| Formula | Space group | Case | Method | Nearest-neighbour distance of Zn in the bulk, charge state +2 [Å] | net charge on the zinc atom from Löwdin population analysis, for the bulk defect with total charge +2 [e] |
|---|---|---|---|---|---|
| AlAs | F-43m | interstitial Zn at the As core of the 30° Shockley partial, Burgers vector 1/6⟨112⟩, line along ⟨110⟩, glide plane (111), core structure: glide set, with its core atoms paired along the line, one defect per 16.1 Å of line | DFT-r2SCAN | 2.49 | 1.39 |